Simulation summary

According to r²SCAN+rVV10, the (230) surface of Li3SbSe4 (Pmn21) has a γ_surf of 0.32 J m⁻².
At the r2SCAN level, the (2 1 1) surface plane of MgPt2Al (Fm-3m, No. 225) shows a γ_surf of 1.43 J m⁻².
According to r²SCAN+rVV10, the (0 0 1) surface plane of Lu4In2Se7 (P2_1/m, No. 11) has a γ_surf of 0.13 J m⁻².
At the r²SCAN+rVV10 level, the (0 1 0) surface plane of Y4PoTe5 (Fdd2, No. 43) shows a γ_surf of 0.52 J m⁻².
At the r2SCAN level, the (2 2 1) surface plane of Sr3B2N4 (Pm-3m, No. 221) (remark: may be polar) shows a γ_surf of 1.10 J m⁻².
According to r2SCAN, the (11-1) surface of Cd15Zn16AlPTe31 (Cm) has a γ_surf of 0.30 J m⁻².
According to r2SCAN, the (2 0 1) surface plane of RbCuZrS3 (Pnma, No. 62) has a γ_surf of 0.48 J m⁻².
At the r²SCAN+U+rVV10 level, the (3 1 0) surface plane of CuSiO3 (copper metasilicate) (P4/mbm, No. 127) (remark: perhaps lowered by a distortion) shows a γ_surf of 0.23 J m⁻².
At the r2SCAN level, the (11-20) surface plane of BaGa4O7 (P6_3/m, No. 176) shows a γ_surf of 1.17 J m⁻².
According to r²SCAN+rVV10, the (1 1 1) surface plane of RuPtAs (Fm-3m, No. 225) has a γ_surf of 1.70 J m⁻².
At the r2SCAN level, the (10-13) surface of Pt2ZrAl (P63/mmc) shows a γ_surf of 1.95 J m⁻².
At the r2SCAN level, the (20-1) surface of Li5Au6Al (P2/m) shows a γ_surf of 0.80 J m⁻².
At the r2SCAN level, the (0001) surface plane of K2BaGe4B14N14 (P3, No. 143) shows a γ_surf of 0.04 J m⁻².
At the r2SCAN level, the (112) surface of ErPdGa2 (Cmcm) shows a γ_surf of 1.36 J m⁻².
At the r2SCAN level, the (01-11) surface plane of NiCuBi2 (P-3m1, No. 164) (non-spin-polarized) shows a γ_surf of 0.71 J m⁻².
At the r2SCAN level, the (1 0 -1) surface plane of Ta5NbC6 (C2/m, No. 12) shows a γ_surf of 1.69 J m⁻².